## 3C-SiC in F-43m, Be on Si's site, 3C polytype, charge 0, spin 1, about C2v symmetry, nucleus: C with 3 Si at 1.87 Å and 1 Be at 2.11 Å, with the most spin, mean of 2 alike
DD-PBE0 on HSE06 geometries results
isotropic ¹³C hyperfine coupling a: 25.2 MHz
axial ¹³C hyperfine coupling b (A∥ = a + 2b): 20.2 MHz
net spin on the atom (in its Voronoi cell): 0.444 electrons

## cubic diamond (carbon), In_C, charge 0, spin 1/2, about C3v symmetry, nucleus: C with 3 C at 1.49 to 1.51 Å and 1 In at 1.89 Å, 3.11 Å from the atom with the most spin, mean of 3 alike
DD-PBE0 on HSE06 geometries results
isotropic ¹³C hyperfine coupling a: 1.91 MHz
axial ¹³C hyperfine coupling b (A∥ = a + 2b): 5.45 MHz
net spin on the atom (in its Voronoi cell): 0.040 electrons